Computed values

When rhombohedral Al₄C₃ ([0001]–[112̄0] shear strain: +3.6%) is calculated with HSE06, the lowest optical phonon frequency at Γ (imaginary shown as negative) is 172.8 cm^-1.